First-principles data

Ti2Sn3O10 (Cmm2), holes | HSE06 with spin–orbit coupling | 300 K Seebeck coefficient when doped to 1e+18 carriers per cubic centimeter 568 μV K⁻¹ | 300 K Seebeck coefficient when doped to 1e+19 carriers per cubic centimeter 370 μV K⁻¹ | 300 K Seebeck coefficient when doped to 1e+20 carriers per cubic centimeter 178 μV K⁻¹ | 300 K Seebeck coefficient when doped to 1e+21 carriers per cubic centimeter 48 μV K⁻¹
monoclinic RbTaO3 (C2/m), holes | HSE06 with spin–orbit coupling (remark: The holes are so heavy that they may hop rather than move in bands, which the calculation assumes) | 300 K Seebeck coefficient when doped to 1e+18 carriers per cubic centimeter 743 μV K⁻¹ | 300 K Seebeck coefficient when doped to 1e+19 carriers per cubic centimeter 545 μV K⁻¹ | 300 K Seebeck coefficient when doped to 1e+20 carriers per cubic centimeter 346 μV K⁻¹ | 300 K Seebeck coefficient when doped to 1e+21 carriers per cubic centimeter 142 μV K⁻¹
In1 S1 (I4/mmm, tetragonal) | HSE06 with spin–orbit coupling | S_a (undoped, 300 K) 768 μV K⁻¹ | S_a (undoped, 600 K) 378 μV K⁻¹ | S_a (undoped, 900 K) 234 μV K⁻¹ | intrinsic c-axis thermopower at 300 K -742 μV K⁻¹ | intrinsic c-axis thermopower at 600 K -449 μV K⁻¹ | intrinsic c-axis thermopower at 900 K -345 μV K⁻¹
Mg1 Mo2 O7 (P21/c, monoclinic), conduction electrons | r2SCAN with spin–orbit coupling | maximum S²σ/τ at 300 K 12 ×10¹⁰ W/(m K² s) | maximum S²σ/τ at 600 K 18 ×10¹⁰ W/(m K² s) | maximum S²σ/τ at 900 K 18 ×10¹⁰ W/(m K² s)
P2 S8 Sr1 Th1 (P42/mbc, tetragonal), at a temperature of 600 K | r2SCAN+rVV10 | heat-carrier mean free path (median) 34 nm | median speed of heat-carrying phonons 2.0 km/s | median heat-carrier lifetime 16 ps
C1 Ga2 Mo2 (P63/mmc, hexagonal) | r2SCAN | nearest-neighbour bond length d(Mo–C) 2.11 Å | smallest gallium–gallium separation d_min 2.45 Å
C2H4N8O2Rb2 (P21/c), holes | r2SCAN with spin–orbit coupling (remark: The holes are so heavy that they may hop rather than move in bands, which the calculation assumes) | 600 K Seebeck coefficient when doped to 1e+18 carriers per cubic centimeter 756 μV K⁻¹ | 600 K Seebeck coefficient when doped to 1e+19 carriers per cubic centimeter 558 μV K⁻¹ | 600 K Seebeck coefficient when doped to 1e+20 carriers per cubic centimeter 358 μV K⁻¹ | 600 K Seebeck coefficient when doped to 1e+21 carriers per cubic centimeter 151 μV K⁻¹
Co1 Fe1 (Fd-3m, cubic) | PBEsol | EPC constant λ for minority-spin electrons 0.79 | transport EPC parameter in the minority spin channel 0.80
GaAl4Sb5 (Imm2) | r2SCAN (remark: signs depend on the cell's orientation) | d31 coefficient for second-harmonic generation 92.5 pm/V | d32 coefficient for second-harmonic generation -87.5 pm/V | d33 coefficient for second-harmonic generation 2.32 pm/V
B1 La3 N2 O3 (Pnma, orthorhombic), conduction electrons | HSE06 with spin–orbit coupling | 300 K Seebeck coefficient when doped to 1e+18 carriers per cubic centimeter -429 μV K⁻¹ | 300 K Seebeck coefficient when doped to 1e+19 carriers per cubic centimeter -236 μV K⁻¹ | 300 K Seebeck coefficient when doped to 1e+20 carriers per cubic centimeter -83 μV K⁻¹
Ba2 Cu3 P4 (Ibam, orthorhombic), conduction electrons | HSE06 with spin–orbit coupling | maximum S²σ/τ at 300 K 0.057 ×10¹⁰ W/(m K² s) | maximum S²σ/τ at 600 K 0.16 ×10¹⁰ W/(m K² s) | maximum S²σ/τ at 900 K 0.14 ×10¹⁰ W/(m K² s)
O2 Tb2 Te1 (I4/mmm, tetragonal), conduction electrons | r2SCAN with spin–orbit coupling | maximum S²σ/τ at 300 K 11 ×10¹⁰ W/(m K² s) | maximum S²σ/τ at 600 K 23 ×10¹⁰ W/(m K² s) | maximum S²σ/τ at 900 K 34 ×10¹⁰ W/(m K² s)
Cu1 Ga2 Nb1 (P4/mmm, tetragonal) | r2SCAN | 298 K rms displacement ⟨u_c²⟩^(1/2) of niobium atoms 0.056 Å | root mean square atomic displacement (Nb, ⊥ c, 298 K) 0.061 Å | 298 K rms displacement ⟨u_c²⟩^(1/2) of copper atoms 0.100 Å | root mean square atomic displacement (Cu, ⊥ c, 298 K) 0.084 Å | 298 K rms displacement ⟨u_c²⟩^(1/2) of gallium atoms 0.069 Å | root mean square atomic displacement (Ga, ⊥ c, 298 K) 0.078 Å
Ag1 Al2 Au1 O4 (P-6m2, hexagonal) | HSE06 with spin–orbit coupling | undoped electrical conductivity over relaxation time along the a axis at 900 K 0.0027 ×10¹⁸ per Ω m s | conductivity-to-relaxation-time ratio (undoped, c direction, 900 K) 0.0032 ×10¹⁸ per Ω m s
Ba2CuO2F2 (I4/mmm), at 300 K | r2SCAN | frequency below which phonons contribute 50% of κ_L 73 1/cm | frequency below which phonons contribute 90% of κ_L 271 1/cm
FeO (C2/c), at 300 K | r2SCAN+U | frequency below which phonons contribute 50% of κ_L 94 1/cm | frequency below which phonons contribute 90% of κ_L 225 1/cm
Ca1 Mg5 Se6 (C2/m, monoclinic) | r2SCAN | mean Ca on-site force constant 96 N/m | mean Mg on-site force constant 58 N/m | mean Se on-site force constant 90 N/m
Al2 Se1 Te3 Zn1 (P1, triclinic) | r2SCAN+rVV10 and r2SCAN | maximum thickness-shear-mode (TSM) coupling coefficient k² 0.2 % | highest transverse thin-film piezoelectric coefficient e_31,f 0.08 C m⁻² | maximum energy harvesting figure of merit 0.08 GPa
Ba3 O9 Pd1 Sn2 (P-3m1, trigonal) | r2SCAN | mean Ba on-site force constant 115 N/m | mean Pd on-site force constant 436 N/m | mean Sn on-site force constant 388 N/m | mean O on-site force constant 153 N/m
B2 Ba1 H11 N1 (Pnma, orthorhombic), conduction electrons | HSE06 with spin–orbit coupling | 600 K Seebeck coefficient when doped to 1e+18 carriers per cubic centimeter -729 μV K⁻¹ | 600 K Seebeck coefficient when doped to 1e+19 carriers per cubic centimeter -530 μV K⁻¹ | 600 K Seebeck coefficient when doped to 1e+20 carriers per cubic centimeter -332 μV K⁻¹ | 600 K Seebeck coefficient when doped to 1e+21 carriers per cubic centimeter -133 μV K⁻¹
Pd4 Se1 (P-421c, tetragonal), at a temperature of 300 K | r2SCAN | heat-carrier mean free path (median) 11 nm | median speed of heat-carrying phonons 1.7 km/s | median heat-carrier lifetime 5.5 ps
Cu2 Th1 (P6/mmm, hexagonal) | r2SCAN | resistivity ρ_a at T = 300 K 21 uOhm cm | electrical resistivity along the c axis at 300 K 37 uOhm cm
D03 Ta3W (Fm-3m, cubic), Ta 4f level, reference: tantalum, in space group 229 | r2SCAN | E_B referred to the Fermi level 21.64 eV | ΔBE 0.04 eV | core-level shift in the initial-state approximation -0.04 eV | final-state screening contribution to the chemical shift 0.08 eV
Cr1 Mo2 O6 V1 (R3, rhombohedral) | r2SCAN+U | percent a-axis strain at 1% volumetric strain 0.34 | Δc/c_0 in percent at a ΔV/V_0 of 1% 0.33